Calculated properties

Compound; System; Method; Remark; Ti 2p3/2 core-level shift with respect to the substrate line [eV]
bare TiO2 rutile (110) surface; "surface Ti atom (bonded to 5 O, and to N of the adsorbate; 0.9 Å below the adsorbate-free surface's top heavy atom) beside reacted Hf(NMe2)4 (split into C6H18HfN3 (on O and Ti) and C2H6N (on Ti)), adsorbate coverage of 0.87 per nm²"; PBEsol ΔSCF on r2SCAN+rVV10 geometries; "its lab check passed, but had no case like this; other products may be lower; less sure, as electrons probably drifted into a level that the hole pulls down; less sure for a transition metal in a compound"; -0.27